CaMg5Se6 in C2/m, +0.8% biaxial strain in the (100) plane by GLLB-SC → hole mass (harmonic mean over directions) 0.483 m_e
Sc3In3SnSe8 in R-3m, at 1 GPa by DFT-PBEsol → density of states within about 0.4 eV of the Fermi level 0.231 states/eV per atom